Calculated properties

Crystal; Symmetry; Method; Result
Zn2Ba2As2O; #194; r²SCAN; "electron Frohlich coupling 0.348; electron polaron binding 10 meV; electron polaron mass 0.080 m_e; hole Frohlich coupling 0.677; hole polaron binding 20 meV; hole polaron mass 0.46 m_e"
Ba3Te2Se; P-3m1; r²SCAN+rVV10 and r²SCAN; "electron Frohlich coupling 1.84; electron polaron binding 35 meV; electron polaron mass 0.57 m_e; hole Frohlich coupling 2.20; hole polaron binding 43 meV; hole polaron mass 1.0 m_e"
Ca6N2Se3; R-3c; r²SCAN; "electron Frohlich coupling 1.19; electron polaron binding 50 meV; electron polaron mass 0.36 m_e; hole Frohlich coupling 2.05; hole polaron binding 86 meV; hole polaron mass 1.2 m_e"
ScPSe2S2; P-1; r²SCAN+rVV10 and r²SCAN; "electron Frohlich coupling 1.16; electron polaron binding 40 meV; mean longitudinal polar phonon 34 meV"